[r2SCAN] Ag₄SbSe₄(110) [C2/m], 7.4 Å slab: E_vac − E_CBM = 5.50 eV
[N12] ordered Hg₀.₆Zn₀.₄Te(112̄0) [R3m], 4.5 Å slab: ionization energy = 4.97 eV
[MACE-MPA-0 (machine-learned potential)] B₇N₅P₂ [R3m]: C44 = 179.6 GPa, Poisson's ratio (Voigt–Reuss–Hill average) = 0.260, Vickers hardness HV from an empirical formula = 26.01 GPa
[BEEF-vdW] ordered K₀.₅Na₀.₅CuTe [P3̄m1], substitutional Sb impurity at the Te site, 1 in every 8 substituted (remark: doubtful): net spin magnetisation per cell = 0.367 μB, largest atomic spin magnetic moment = 0.037 μB
[HSE06] MnIn2GeO6 [R3], Ga substituting for Mn, 1 in 4 (remark: doubtful: it includes the strain energy of another functional's geometry): substitution energy E_sub = 1.82 eV
[PBEsol] Nb₅IrRh₄ [P4/mmm]: average volume per atom = 15.4 A^3/atom
[HSE12] Sc8AgGa2 [C2/m], (110) surface, 13.3 Å film: vacuum work function = 3.28 eV
[PBEsol] BiTaO4 [P-1], Si substituting for O (site 8 of 8), 1 in 16: computed E_gap (HOMO-LUMO) = 0.886 eV
[r2SCAN] Al₆TeSe₅, 2D sheet: ionization energy = 5.48 eV
[HSE06] SrZn11 [I41/amd], Cd substituting for Zn (site 1 of 3), 1 in 22: substitution energy E_sub = -0.04 eV
[rSCAN] LuF3 [Pm-3m]: average volume per atom = 19.5 A^3/atom
[PBEsol] Hf₂WTiO₈(001) [Immm], 10.1 Å slab (remark: doubtful): surface energy per unit area = 0.84 J/m2
[EAM (force field)] FeCo₂(112̄0) [P3̄m1], 7.9 Å slab: surface energy per unit area = 1.85 J/m2
[PBEsol] FeCu2Al4 [I4/mmm]: C33 = 223.3 GPa, C44 = 88.22 GPa, Poisson's ratio (Voigt–Reuss–Hill average) = 0.257
[PET-OMat-S (machine-learned potential)] Ta₅Mo [P3̄m1]: average volume per atom = 17.8 A^3/atom
[PBEsol] LaCu₂P₂ [P4/nmm]: bulk elastic modulus = 119 GPa